DFT results

Q: What does r²SCAN give for GaAl2As3 in R3?
A: The average volume per atom is 23 Å^3/atom.

Task: estimate the r²SCAN+D3(BJ) result for Mo3S4SeTe in Cm (at 4 GPa).
Answer: theoretical minimum direct band gap 1.329 eV

Q: What does GGA-PBEsol give for Re3WS6Te2 in P3m1?
A: The density of electronic states g(E) within roughly 0.4 eV on either side of the Fermi level is 0.608 states/eV per atom, the spin polarisation of the electronic states near the Fermi level is 4.74 % and the maximum local spin moment is 0.220 Bohr magnetons.

Task: estimate the r²SCAN result for Al3Ni4Nb2Ge3 in I4/mmm.
Answer: average volume per atom 13 Å^3/atom

Q: What does r²SCAN give for PdCa2Se in R-3m?
A: The average volume per atom is 26 Å^3/atom.

Q: What does HISS give for VF2Cl2 in P2/c (at 1.5 GPa)?
A: The maximum local spin moment is 0.842 Bohr magnetons.

Q: What does r²SCAN give for MoTi3Si2 in Fmm2?
A: The density is 5.441 g/cm³, the mean nearest-neighbour distance is 2.552 angstrom, the lattice parameter a is 4.953 angstrom, the cell length b is 8.433 angstrom, the cell parameter along the c axis is 8.643 angstrom and the mean distance between the titanium site and the 15 closest atoms is 2.953 angstrom.

Q: What does LAK give for NaGeO6I in P312?
A: The electron effective mass is 0.49 m_e.

Q: What does r²SCAN+D3(BJ) give for Ga2MgGeO6 in R3?
A: The heat of formation is -2.2 eV per atom.

Task: estimate the TASK result for InLaMg2Si in I4mm.
Answer: density of electronic states g(E) within roughly 0.2 eV on either side of the Fermi level 0.482 states/eV per atom

Task: estimate the optB88-vdW result for Sc4S2TeSeH4 in C2/m (remark: doubtful: it includes the strain energy of another functional's geometry).
Answer: heat of formation -1.3 eV per atom

Task: estimate the r²SCAN result for Mg2NiCu3 in R-3m.
Answer: electron-phonon resistivity at 300 K 7 uOhm cm

Task: estimate the GGA-PBEsol result for TaCaN2 in R-3m.
Answer: average volume per atom 12 Å^3/atom

Q: What does MACE-MPA-0 (machine-learned potential) give for AlPtCoMn in F-43m?
A: The isotropic shear modulus μ (Hill approximation) is 47.64 GPa, the Hill-averaged Young's modulus is 131.8 GPa, the C11 is 201.2 GPa, the C12 is 182.5 GPa, the C44 is 117.8 GPa and the Poisson's ratio (Hill) is 0.384.

Q: What does GGA-PBEsol give for Cs2MoO2S2 in C2/c (-3.6% biaxial strain in the (001) plane) (remark: without LO-TO splitting)?
A: The highest Γ-point phonon frequency is 873 1/cm.

Task: estimate the HSE12s result for BaMgPdCd in Cm.
Answer: average volume per atom 29 Å^3/atom